First-principles data

Q: What does r2SCAN give for InZnVF6 (P312, no. 149)?
A: The atomic volume is 16.0 Å³/atom.

Task: estimate the HSE06 result for the (10-10) surface of Zr6CO2 (P-31m) (19.5 Å film).
Answer: density of states within about 0.2 eV of the Fermi energy 0.552 states/eV per atom

Q: What does PBEsol give for Ti3Co5 (Cmmm)?
A: The length of lattice vector a is 6.410 Å, the unit-cell parameter b is 7.618 Å and the lattice parameter c is 3.852 Å.

Task: estimate the rev-vdW-DF2 result for the Nb2MoZn (110) surface (P4/mmm, no. 123) (4.6 Å film).
Answer: electron work function 4.92 eV